Calculated properties

compound & symmetry & system & method & remark & result \\
\hline
tetragonal Ir3Mn & #123 & +1.5% biaxial strain in the (110) plane & LDA & not the ground state & magnetization M 0.00 Bohr magnetons per atom \\
Y5GaN6 & P2/m & on the lattice of Sc5GaN6 & HSE06 & - & calculated lowest direct bandgap 0.818 eV \\
tetragonal Ni2TiZrGe4 & #99 & - & PBEsol+DMFT & - & long-time d-shell moment in the paramagnet (maximum over sites) 0.154 Bohr magnetons; largest instantaneous d-shell moment m_inst 1.625 Bohr magnetons; mass enhancement m*/m 1.228 \\
YVN2 & P63/mmc & - & PBEsol & without LO-TO splitting & highest phonon wavenumber at q = 0 (without LO–TO splitting) 696 cm⁻¹ \\